Calculated properties

With ωB97M-V//r2SCAN+rVV10, we obtain for the reaction Al* + 3 F* + 2 Hhfac(g) → Al vacancy + AlF(hfac)2(g) + 2 HF(g) at a top Al atom (originally bonded to 3 F and 3 O) on fluorinated α-Al2O3(0001), with 10.2 F per nm² (in a rebuilt form of the surface, 1.37 nm² cell) (remark: r2SCAN+rVV10 missed its lab check on which materials etch; the starting site has a lower form; the surface has many rebuilt forms, and lower ones may exist) an energy change of the overall reaction per etched atom of 3.50 eV.
With RPBE//r2SCAN+rVV10, we obtain for the reaction In* + 3 F* + 2 HNMe2(g) → In vacancy + InF(NMe2)2(g) + 2 HF(g) at a top In atom (originally bonded to 3 O and 3 F) on fluorinated bixbyite In2O3(111) with 3.4 F/nm² (1.78 nm² surface cell) (remark: r2SCAN+rVV10 missed its lab check on which materials etch) an energy change of the overall reaction per etched atom of 5.01 eV.
Calculations on the reaction Hf* + 4 F* + HCl(g) → Hf vacancy + HfF3Cl(g) + HF(g) at a top Hf atom (originally bonded to already come out onto the surface, 6.3 Å from its site, and has 6 F) on fluorinated m-HfO2(-111), F areal density 18.3 × 10¹⁴ cm⁻² (reconstructed surface, 1.31 nm² cell) with r2SCAN+rVV10 (remark: this method missed its lab check on which materials etch; the surface has many rebuilt forms, and lower ones may exist; the surface is metastable, as it has a lower form) yield an energy change of the overall reaction per etched atom of 3.03 eV.
With HSE06-D3(BJ)//r2SCAN+rVV10, we obtain for the reaction Ga* + 3 F* + 2 Sn(acac)2(g) → Ga vacancy + GaF(acac)2(g) + 2 SnF(acac)(g) at a top Ga atom (originally bonded to 5 F) on GaF3(01-12) at its fivefold site (2.01 nm² surface cell) (remark: r2SCAN+rVV10 missed its lab check on which materials etch) an energy change of the overall reaction per etched atom of 2.71 eV.
Calculations on the reaction Zr* + 4 F* + 3 SiH4(g) → Zr vacancy + ZrH3F(g) + 3 SiH3F(g) at a top Zr atom (originally bonded to already come out onto the surface, 6.4 Å from its site, and has 6 F) on fluorinated m-ZrO2(-111), F areal density 18.0 × 10¹⁴ cm⁻² (reconstructed surface, 1.33 nm² cell) with HSE06-D3(BJ)//r2SCAN+rVV10 (remark: r2SCAN+rVV10 missed its lab check on which materials etch; the surface has many rebuilt forms, and lower ones may exist; the surface is metastable, as it has a lower form) yield an energy change of the overall reaction per etched atom of 6.01 eV.
Calculations on the reaction Ga* + 3 F* + 3 Si(CH3)3(OCH3)(g) → Ga vacancy + Ga(OCH3)3(g) + 3 SiF(CH3)3(g) at a top Ga atom (originally bonded to 3 F and 2 O) on fluorinated β-Ga2O3(010), with 11.6 F per nm² (1.37 nm² cell) with RPBE//r2SCAN+rVV10 (remark: r2SCAN+rVV10 missed its lab check on which materials etch; the surface is metastable, as it has a lower form) yield an energy change of the overall reaction per etched atom of 1.34 eV.
Calculations on the reaction Zr* + 4 F* + 4 SiCl4(g) → Zr vacancy + ZrCl4(g) + 4 SiFCl3(g) at a top Zr atom (originally bonded to 6 F) on β-ZrF4(-111) (1.80 nm² cell) with HSE06-D3(BJ)//r2SCAN+rVV10 (remark: r2SCAN+rVV10 missed its lab check on which materials etch) yield an energy change of the overall reaction per etched atom of 1.24 eV.
Calculations on the reaction Al* + 3 F* + SiCl4(g) → Al vacancy + AlF2Cl(g) + SiFCl3(g) at a top Al atom (originally bonded to 4 F and 2 O) on amorphous AlOF (reconstructed surface, 1.39 nm² cell) with r2SCAN+rVV10 (remark: this method missed its lab check on which materials etch; one site of one small amorphous model) yield an energy change of the overall reaction per etched atom of 5.26 eV.
Calculations on the etch reaction HfF4(s) + 2 CH3COOH(g) → HfF2(CH3COO)2(g) + 2 HF(g) of periodic bulk crystal of HfF4 [C2/c] with r2SCAN+rVV10 yield an energy change of the overall reaction per etched atom of 2.79 eV.
Calculations on the reaction Hf* + 4 F* + 3 Al(CH3)3(g) → HfF(CH3)3(g) + 3 AlF(CH3)2(g) at the added Hf atom (originally bonded to 6 F) on (100) HfF4 with one additional HfF4 unit (1.52 nm² surface cell) with r2SCAN+rVV10 (remark: this method missed its lab check on which materials etch) yield an energy change of the overall reaction per etched atom of 2.84 eV.
With r2SCAN+rVV10, we obtain for the reaction Ni* + 2 Cl* + 2 PMe3(g) → NiCl2(PMe3)2(g) at the added Ni atom (originally bonded to 4 Cl) on (10-14) NiCl2 with one additional NiCl2 unit (1.44 nm² surface cell) (remark: not checked against measurements; another spin state is close in energy) an energy change of the overall reaction per etched atom of -1.90 eV.
Calculations on the etch reaction AlF3(s) + CH3CN(g) → AlF3(CH3CN)(g) of periodic bulk crystal of AlF3 [R-3c] with RPBE//r2SCAN+rVV10 (remark: only r2SCAN+rVV10 has a lab check's verdict) yield an energy change of the overall reaction per etched atom of 0.67 eV.
Calculations on the etch reaction ScF3(s) + H(Me2amd)(g) → ScF2(Me2amd)(g) + HF(g) (Me2amd = N,N'-dimethylacetamidinate) of bulk ScF3 [Pm-3m] with rev-vdW-DF2//r2SCAN+rVV10 (remark: only r2SCAN+rVV10 has a lab check's verdict) yield an energy change of the overall reaction per etched atom of 3.20 eV.
With r2SCAN+rVV10, we obtain for the etch reaction CoCl2(s) + 2 NH3(g) → CoCl2(NH3)2(g) of bulk CoCl2 [R-3m] (remark: another spin state is close in energy) an energy change of the overall reaction per etched atom of -0.05 eV.
Calculations on the reaction La* + 3 Cl* + 2 Hacac(g) → La vacancy + LaCl(acac)2(g) + 2 HCl(g) at a top La atom (originally bonded to 8 Cl) on (10-10) surface of LaCl3 (1.96 nm² surface cell) with HSE06-D3(BJ)//r2SCAN+rVV10 (remark: r2SCAN+rVV10 missed its lab check on which materials etch) yield an energy change of the overall reaction per etched atom of 4.27 eV.
Calculations on the reaction Zn* + 2 F* + Hacac(g) → ZnF(acac)(g) + HF(g) at the added Zn atom (originally bonded to 5 F) on (110) ZnF2 with one additional ZnF2 unit (1.65 nm² surface cell) with HSE06-D3(BJ)//r2SCAN+rVV10 (remark: r2SCAN+rVV10 missed its lab check on which materials etch) yield an energy change of the overall reaction per etched atom of 1.60 eV.